DFT results

According to DFT (PBEsol), the (100) surface of TiIrO4 (space group Cmmm) (9.6 Å film) has a mean nearest-neighbor separation of 1.926 Å, a height difference between the highest and lowest nuclei in the film of 8.800 Å and a minimum nearest-neighbour distance of 1.847 Å.
According to DFT (PBE), a (110)-oriented surface of barium strontium platinum antimonide (BaSrPt2Sb6) (space group #38) (10.6 Å thick film) has a mean nearest-neighbor separation of 2.846 Å, a height difference between the highest and lowest nuclei in the film of 8.548 Å and a minimum nearest-neighbour distance of 2.614 Å.
According to DFT (PBEsol), a slab model of the (100) surface of Ti2Mo3 intermetallic (slab thickness ca. 13 Å, Miller indices {211} in the underlying cubic lattice, Nb substitution at the outermost Ti positions) has a mean nearest-neighbor separation of 2.615 Å, a thickness d from the bottommost to the topmost atom of 11.19 Å and a substituent–host NN distance in the slab of 2.549 Å.
At the DFT (PBEsol) level, the (101) surface of RhPb2 (space group I4/mcm) (8.8 Å film) shows a mean nearest-neighbor separation of 2.767 Å, a height difference between the highest and lowest nuclei in the film of 7.204 Å and a minimum nearest-neighbour distance of 2.687 Å.
At the DFT (PBE) level, a (11-20)-oriented CdZn3S2Se2 surface (space group #156) (6.0 Å thick film) shows a mean nearest-neighbor separation of 2.382 Å, a height difference between the highest and lowest nuclei in the film of 4.758 Å and a minimum nearest-neighbour distance of 2.275 Å.
At the DFT (PBE) level, a (100)-oriented surface of BaAl4 intermetallic (space group #139) (6.9 Å thick film) shows a mean nearest-neighbor separation of 2.879 Å, a height difference between the highest and lowest nuclei in the film of 4.877 Å and a minimum nearest-neighbour distance of 2.691 Å.
According to r2SCAN meta-GGA, a (010)-oriented CaC2-II surface (4.1 Å thick film) has a mean nearest-neighbor separation of 1.651 Å, a height difference between the highest and lowest nuclei in the film of 2.996 Å and a minimum nearest-neighbour distance of 1.251 Å.
According to DFT (PBEsol), a (11-20)-oriented TiNbCN surface (space group #156) (8.9 Å thick film) has a mean nearest-neighbor separation of 2.072 Å, a height difference between the highest and lowest nuclei in the film of 7.258 Å and a minimum nearest-neighbour distance of 1.926 Å.
At the DFT (PBE) level, the (100) surface of LiAg3Cl4 (space group C2/m) (19.1 Å film) shows a mean nearest-neighbor separation of 2.621 Å, a height difference between the highest and lowest nuclei in the film of 16.47 Å and a minimum nearest-neighbour distance of 2.421 Å.
According to DFT (PBE), the (001) surface of galena (PbS) (space group Fm-3m) (18.0 Å film) has a mean nearest-neighbor separation of 2.785 Å, a height difference between the highest and lowest nuclei in the film of 14.95 Å and a minimum nearest-neighbour distance of 2.757 Å.
At the DFT (PBE) level, a (001)-oriented surface of CoCu2 intermetallic (space group #139) (5.6 Å thick film) shows a mean nearest-neighbor separation of 2.493 Å, a height difference between the highest and lowest nuclei in the film of 3.614 Å and a minimum nearest-neighbour distance of 2.493 Å.
According to DFT (PBE), a (010)-oriented TaNbCN surface (space group #8) (7.5 Å thick film) has a mean nearest-neighbor separation of 2.138 Å, a height difference between the highest and lowest nuclei in the film of 5.825 Å and a minimum nearest-neighbour distance of 1.999 Å.
At the rev-vdW-DF2 level, an atomically thin sheet of graphite (C) (space group #194) (3 monolayers) shows a mean nearest-neighbor separation of 1.423 Å, a thickness d from the bottommost to the topmost atom of 6.652 Å and an average interlayer distance d of 3.325 Å.
According to DFT (PBE), a (001)-oriented surface of zinc tin oxide (ZnSnO3) (space group #12) (6.0 Å thick film) has a mean nearest-neighbor separation of 1.951 Å, a height difference between the highest and lowest nuclei in the film of 4.745 Å and a minimum nearest-neighbour distance of 1.899 Å.
According to DFT (PBE), a (11-20)-oriented surface of TlBi2 intermetallic (space group #191) (11.5 Å thick film) has a mean nearest-neighbor separation of 3.231 Å, a height difference between the highest and lowest nuclei in the film of 8.603 Å and a minimum nearest-neighbour distance of 3.115 Å.
According to DFT (PBEsol), a (11-20)-oriented surface of cadmium zinc telluride (CdZnTe2) (space group #160) (4.4 Å thick film) has a mean nearest-neighbor separation of 2.606 Å, a height difference between the highest and lowest nuclei in the film of 2.906 Å and a minimum nearest-neighbour distance of 2.553 Å.
At the DFT (PBEsol) level, a (010)-oriented surface of yttrium scandium indium nitride (YScInN3) (space group #44) (7.0 Å thick film) shows a mean nearest-neighbor separation of 2.271 Å, a height difference between the highest and lowest nuclei in the film of 4.674 Å and a minimum nearest-neighbour distance of 2.214 Å.
According to r2SCAN meta-GGA, a (010)-oriented surface of titanium silicide (TiSi) (space group #65) (12.3 Å thick film) has a mean nearest-neighbor separation of 2.639 Å, a height difference between the highest and lowest nuclei in the film of 10.53 Å and a minimum nearest-neighbour distance of 2.638 Å.
At the DFT (PBEsol) level, the (010) surface of Ag2CuSn (space group P21/m) (6.9 Å film) shows a mean nearest-neighbor separation of 2.728 Å, a height difference between the highest and lowest nuclei in the film of 4.968 Å and a minimum nearest-neighbour distance of 2.642 Å.
According to r2SCAN meta-GGA, a (0001)-oriented surface of PaPt3 intermetallic (space group #194) (5.0 Å thick film) has a mean nearest-neighbor separation of 2.843 Å, a height difference between the highest and lowest nuclei in the film of 2.623 Å and a minimum nearest-neighbour distance of 2.840 Å.
At the DFT (PBEsol) level, the (010) surface of SrCaSn (space group Pnma) (7.7 Å film) shows a mean nearest-neighbor separation of 3.159 Å, a height difference between the highest and lowest nuclei in the film of 5.786 Å and a minimum nearest-neighbour distance of 3.042 Å.
At the DFT (PBEsol) level, a (100)-oriented Ga3P2As surface (space group #119) (7.8 Å thick film) shows a mean nearest-neighbor separation of 2.350 Å, a height difference between the highest and lowest nuclei in the film of 6.387 Å and a minimum nearest-neighbour distance of 2.320 Å.
According to DFT (PBEsol), a (10-10)-oriented surface of CaCdPb intermetallic (space group #189) (13.3 Å thick film) has a mean nearest-neighbor separation of 3.062 Å, a height difference between the highest and lowest nuclei in the film of 12.02 Å and a minimum nearest-neighbour distance of 2.935 Å.
According to DFT (PBEsol), a (100)-oriented surface of tungsten iridium oxide (WIrO4) (space group #65) (13.1 Å thick film) has a mean nearest-neighbor separation of 1.945 Å, a height difference between the highest and lowest nuclei in the film of 12.76 Å and a minimum nearest-neighbour distance of 1.827 Å.
According to r2SCAN+D3(BJ), an atomically thin sheet of manganese sulfide (MnS2) (space group #2) (2 monolayers) has a mean nearest-neighbor separation of 2.204 Å, a thickness d from the bottommost to the topmost atom of 9.113 Å and an average interlayer distance d of 5.921 Å.
According to DFT (PBE), a (001)-oriented surface of yttrium indium nitride (YInN2) (space group #141) (9.4 Å thick film) has a mean nearest-neighbor separation of 2.308 Å, a height difference between the highest and lowest nuclei in the film of 7.083 Å and a minimum nearest-neighbour distance of 2.272 Å.
According to DFT-LDA, a (110)-oriented C11b Hf2Cu surface (8.8 Å thick film) has a mean nearest-neighbor separation of 2.666 Å, a height difference between the highest and lowest nuclei in the film of 6.453 Å and a minimum nearest-neighbour distance of 2.653 Å.
At the DFT (PBE) level, a (010)-oriented surface of Rh2Cu3Al5 intermetallic (space group #8) (8.2 Å thick film) shows a mean nearest-neighbor separation of 2.485 Å, a height difference between the highest and lowest nuclei in the film of 6.263 Å and a minimum nearest-neighbour distance of 2.411 Å.
At the DFT (PBEsol) level, a (11-20)-oriented H-phase Ti2CS surface (4.7 Å thick film) shows a mean nearest-neighbor separation of 2.147 Å, a height difference between the highest and lowest nuclei in the film of 3.820 Å and a minimum nearest-neighbour distance of 2.026 Å.
According to r2SCAN meta-GGA, a (001)-oriented B20 CoGe surface (space group #198) (9.3 Å thick film) has a mean nearest-neighbor separation of 2.339 Å, a height difference between the highest and lowest nuclei in the film of 7.742 Å and a minimum nearest-neighbour distance of 2.299 Å.
At the r2SCAN meta-GGA level, the (110) surface of zircon-type LuVO4 (space group I41/amd) (10.0 Å film) shows a mean nearest-neighbor separation of 1.790 Å, a height difference between the highest and lowest nuclei in the film of 9.390 Å and a minimum nearest-neighbour distance of 1.695 Å.
At the DFT (PBEsol) level, the (010) surface of Zr2PtNi (space group Amm2) (8.4 Å film) shows a mean nearest-neighbor separation of 2.638 Å, a height difference between the highest and lowest nuclei in the film of 6.695 Å and a minimum nearest-neighbour distance of 2.565 Å.